Simulation summary

Task: estimate the DFT (r2SCAN) result for In₂PAs [#160].
Answer: E_form -0.4 eV/atom

Task: estimate the DFT-PBEsol result for RuNiCuAl [P4mm].
Answer: E_form -0.2 eV/atom

Task: estimate the DFT-PBE result for an isolated sheet of SnVSe₄ (remark: doubtful: it includes the strain energy of another functional's geometry).
Answer: E_form -0.4 eV/atom

Task: estimate the revPBE result for NbMnLiO₄ [#95] (remark: doubtful: it includes the strain energy of another functional's geometry).
Answer: E_form -2.1 eV/atom

Task: estimate the DFT-PBE result for Sc2YN3 [Immm].
Answer: E_form -1.8 eV/atom

Q: What does DFT (LDA) give for NaLaAl2Ge2 [Pmm2] (remark: doubtful: it includes the strain energy of another functional's geometry)?
A: The E_form is -0.3 eV/atom.

Q: What does DFT-PBEsol give for half-Heusler LiInGe [F-43m]?
A: The E_form is -0.3 eV/atom.

Task: estimate the MS2 result for Au₂B₃ [#194] (remark: doubtful: it includes the strain energy of another functional's geometry).
Answer: E_form 0.7 eV/atom

Q: What does optB88-vdW give for SiSn [#225]?
A: The E_form is 0.4 eV/atom.

Q: What does PBE+U give for Hg₇Mn₄Eu₁₃ [#160]?
A: The E_form is -0.1 eV/atom.

Q: What does TPSS give for GePb₃C₃Sn [#160] (remark: doubtful: it includes the strain energy of another functional's geometry)?
A: The E_form is 1.1 eV/atom.

Task: estimate the DFT (LDA) result for Bi₂Na [#227].
Answer: E_form -0.1 eV/atom

Q: What does DFT-PBE give for SnSi₇C₈ [#160]?
A: The E_form is -0.1 eV/atom.

Task: estimate the PET-OMat-S (machine-learned potential) result for Sn3Ge4Se7 [C2/m].
Answer: E_form -0.3 eV/atom

Task: estimate the PET-MAD-S 1.6 (machine-learned potential) result for SnCuAu₂ [#11].
Answer: E_form 0.0 eV/atom

Q: What does MACE-MPA-0 (machine-learned potential) give for NbInPb₂O₆ [#38]?
A: The E_form is -1.9 eV/atom.

Task: estimate the DFT (LDA) result for Ru2Cu3Al3 [P-6m2] (remark: doubtful: it includes the strain energy of another functional's geometry).
Answer: E_form -0.1 eV/atom

Q: What does DFT-PBEsol give for CuCoNi2 [R-3m]?
A: The E_form is 0.0 eV/atom.

Task: estimate the optB88-vdW result for GaInSe₂ [#160].
Answer: E_form -0.6 eV/atom

Q: What does DFT-PBE give for NbCrS₄ [#65] (remark: doubtful: it includes the strain energy of another functional's geometry)?
A: The E_form is -0.7 eV/atom.

Task: estimate the DFT-PBEsol result for TiCaO₂S [#123].
Answer: E_form -2.6 eV/atom

Q: What does PBE+D2 give for SiGe₇ [#215] (remark: doubtful: it includes the strain energy of another functional's geometry)?
A: The E_form is 0.0 eV/atom.

Q: What does SevenNet-0 (machine-learned potential) give for WRu [P-6m2]?
A: The E_form is 0.0 eV/atom.

Task: estimate the DFT-PBEsol result for ScPb2SbS6 [Fm-3m].
Answer: E_form -0.4 eV/atom

Q: What does MACE-MPA-0 (machine-learned potential) give for Al₃Ga₂YN₆ [#8]?
A: The E_form is -1.1 eV/atom.

Task: estimate the vdW-DF result for SiSI₂ [#12].
Answer: E_form -0.2 eV/atom

Q: What does DFT-PBE give for Co₃Ti₃B [#227]?
A: The E_form is -0.3 eV/atom.

Task: estimate the DFT (LDA) result for V₂Hf₃ [#156] (remark: doubtful: it includes the strain energy of another functional's geometry).
Answer: E_form 0.3 eV/atom

Q: What does DFT-PBEsol give for Al₄As₃Sb [#25]?
A: The E_form is -0.3 eV/atom.

Q: What does AM05 give for Cu2BiSbTe4 [P21/m] (remark: doubtful: it includes the strain energy of another functional's geometry)?
A: The E_form is -0.1 eV/atom.

Q: What does DFT-PBE give for AlTi [#47] (atomic ordering with Pmmm symmetry)?
A: The E_form is -0.2 eV/atom.
As measured, AlTi (δ) has a formation enthalpy of -73.9 kJ/mol.

Task: estimate the PET-OMat-S (machine-learned potential) result for CrBr₂ [#12] (remark: not the ground state; doubtful: it includes the strain energy of another functional's geometry).
Answer: E_form -0.8 eV/atom
Experimentally, it has a formation enthalpy of -302.1 kJ/mol (monoclinic, 298 K).